* MgPtZn3 (Cmcm): r2SCAN absorption of a small sphere in water (400 to 700 nm) 18 μm²/μm³, absorption of a small sphere in water (700 to 1350 nm) 3.2 μm²/μm³
* WMoTeSeS2 (P3m1): r2SCAN+rVV10 absorption of a small sphere in water (400 to 700 nm) 5.7 μm²/μm³, absorption of a small sphere in water (700 to 1350 nm) 0.81 μm²/μm³
* BiSn5Te4 (I4/mmm): r2SCAN+rVV10 absorption of a small sphere in water (400 to 700 nm) 8.1 μm²/μm³, absorption of a small sphere in water (700 to 1350 nm) 1.8 μm²/μm³
* Sr2Pd3AuZn4 (P-4m2): r2SCAN absorption of a small sphere in water (400 to 700 nm) 30 μm²/μm³, absorption of a small sphere in water (700 to 1350 nm) 3.8 μm²/μm³
* SrPt3Sn2 (P6/mmm): r2SCAN absorption of a small sphere in water (400 to 700 nm) 24 μm²/μm³, absorption of a small sphere in water (700 to 1350 nm) 6.3 μm²/μm³
* Au2InAl (P21/m): r2SCAN absorption of a small sphere in water (400 to 700 nm) 11 μm²/μm³, absorption of a small sphere in water (700 to 1350 nm) 2.6 μm²/μm³
* NbW2 (Fmmm): r2SCAN absorption of a small sphere in water (400 to 700 nm) 12 μm²/μm³, absorption of a small sphere in water (700 to 1350 nm) 4.0 μm²/μm³
* YIn2SnSe4 (P2/m): r2SCAN+rVV10 absorption of a small sphere in water (400 to 700 nm) 8.8 μm²/μm³, absorption of a small sphere in water (700 to 1350 nm) 6.2 μm²/μm³
* RhPt3B2 (C2/m): r2SCAN absorption of a small sphere in water (400 to 700 nm) 16 μm²/μm³, absorption of a small sphere in water (700 to 1350 nm) 6.6 μm²/μm³
* Ca3Rh2Ge4 (C2/m): r2SCAN absorption of a small sphere in water (400 to 700 nm) 18 μm²/μm³, absorption of a small sphere in water (700 to 1350 nm) 6.7 μm²/μm³
* MnCo3Ga4 (P4/mmm): r2SCAN absorption of a small sphere in water (400 to 700 nm) 16 μm²/μm³, absorption of a small sphere in water (700 to 1350 nm) 6.3 μm²/μm³
* Ca2Zn2Ga3 (C2/m): r2SCAN absorption of a small sphere in water (400 to 700 nm) 14 μm²/μm³, absorption of a small sphere in water (700 to 1350 nm) 5.3 μm²/μm³
* Hf4SnSiC2 (P-6m2): r2SCAN absorption of a small sphere in water (400 to 700 nm) 14 μm²/μm³, absorption of a small sphere in water (700 to 1350 nm) 6.8 μm²/μm³
* PdF4 (Cmce): r2SCAN+rVV10 absorption of a small sphere in water (400 to 700 nm) 7.0 μm²/μm³, absorption of a small sphere in water (700 to 1350 nm) 8.4 μm²/μm³
* Ba2RhPtZn6 (Fm-3m): r2SCAN absorption of a small sphere in water (400 to 700 nm) 11 μm²/μm³, absorption of a small sphere in water (700 to 1350 nm) 10 μm²/μm³
* YMnCoC2 (I-4m2): r2SCAN absorption of a small sphere in water (400 to 700 nm) 19 μm²/μm³, absorption of a small sphere in water (700 to 1350 nm) 6.0 μm²/μm³
* Sc8As3P3S (R-3m): r2SCAN absorption of a small sphere in water (400 to 700 nm) 14 μm²/μm³, absorption of a small sphere in water (700 to 1350 nm) 7.4 μm²/μm³
* BaMg6Al2 (P4/mmm): r2SCAN absorption of a small sphere in water (400 to 700 nm) 12 μm²/μm³, absorption of a small sphere in water (700 to 1350 nm) 3.4 μm²/μm³
* Hf4CuSi (P4/mcc): r2SCAN absorption of a small sphere in water (400 to 700 nm) 17 μm²/μm³, absorption of a small sphere in water (700 to 1350 nm) 5.7 μm²/μm³
* Mg4In3 (P63/m): r2SCAN absorption of a small sphere in water (400 to 700 nm) 4.2 μm²/μm³, absorption of a small sphere in water (700 to 1350 nm) 1.0 μm²/μm³
* La2MgAg (P4/mmm): r2SCAN absorption of a small sphere in water (400 to 700 nm) 24 μm²/μm³, absorption of a small sphere in water (700 to 1350 nm) 6.2 μm²/μm³
* VAlB4 (Immm): r2SCAN absorption of a small sphere in water (400 to 700 nm) 14 μm²/μm³, absorption of a small sphere in water (700 to 1350 nm) 5.7 μm²/μm³
* Zr2PdCu3Al2 (P3m1): r2SCAN absorption of a small sphere in water (400 to 700 nm) 12 μm²/μm³, absorption of a small sphere in water (700 to 1350 nm) 6.0 μm²/μm³
* CaPtGe2 (Cmcm): r2SCAN absorption of a small sphere in water (400 to 700 nm) 19 μm²/μm³, absorption of a small sphere in water (700 to 1350 nm) 9.1 μm²/μm³
* Ca3Au8Si3 (C2/m): r2SCAN absorption of a small sphere in water (400 to 700 nm) 21 μm²/μm³, absorption of a small sphere in water (700 to 1350 nm) 5.1 μm²/μm³
* Zr3Ni2Si4 (C2/m): r2SCAN absorption of a small sphere in water (400 to 700 nm) 13 μm²/μm³, absorption of a small sphere in water (700 to 1350 nm) 4.9 μm²/μm³
* Zn7Ga6 (R-3m): r2SCAN absorption of a small sphere in water (400 to 700 nm) 3.6 μm²/μm³, absorption of a small sphere in water (700 to 1350 nm) 0.87 μm²/μm³
* Nb5Mo4 (I4/mmm): r2SCAN absorption of a small sphere in water (400 to 700 nm) 11 μm²/μm³, absorption of a small sphere in water (700 to 1350 nm) 3.8 μm²/μm³
* ScWMn4 (F-43m): r2SCAN absorption of a small sphere in water (400 to 700 nm) 12 μm²/μm³, absorption of a small sphere in water (700 to 1350 nm) 4.0 μm²/μm³
* La2PdAu (Amm2): r2SCAN absorption of a small sphere in water (400 to 700 nm) 23 μm²/μm³, absorption of a small sphere in water (700 to 1350 nm) 7.4 μm²/μm³
* VCr3Mn4 (Pmmm): r2SCAN absorption of a small sphere in water (400 to 700 nm) 12 μm²/μm³, absorption of a small sphere in water (700 to 1350 nm) 7.4 μm²/μm³
* CaPt5As (P4/mmm): r2SCAN absorption of a small sphere in water (400 to 700 nm) 12 μm²/μm³, absorption of a small sphere in water (700 to 1350 nm) 3.5 μm²/μm³